Computed values

Formula, Functional, Result
film of hexagonal Co(10-11) on tetragonal ZnF2(100), r2SCAN+rVV10, shortest distance across 1.96 Å; interface dipole -1.43 eV
P6322 Ni3N(11-21) on P-1 In4Sn3O12(001), r2SCAN+rVV10, shortest distance across 1.91 Å; interface dipole -0.0469 eV
film of defect chalcopyrite ZnIn2Se4(100) on cubic InP(100), r2SCAN+rVV10, shortest distance across 2.29 Å; interface dipole 0.987 eV
film of bcc Nb(110) on hexagonal AlN(10-10), r2SCAN+rVV10, shortest distance across 2.13 Å; interface dipole 0.944 eV
film of cubic ScSe(100) on cubic Rb2O(100), r2SCAN+rVV10, shortest distance across 3.42 Å; interface dipole 1.98 eV
Pm-3m TmMg(110) on P63mc AlN(11-20), r2SCAN+rVV10, shortest distance across 2.23 Å; interface dipole 0.313 eV
film of hexagonal MnAs(10-11) on hexagonal Li3P(0001), r2SCAN+rVV10, shortest distance across 2.42 Å; interface dipole 1.27 eV
film of α2-Ti3Al(10-10) on tetragonal MnF2(101), r2SCAN+rVV10, shortest distance across 1.96 Å